DFT results

r2SCAN meta-GGA gives ErRuSi (P4/nmm) a volume of 18.7 Å³ per atom.
r²SCAN+D4 predicts that ZnPoO3 (P4mm) has a volume of 13.0 Å³ per atom.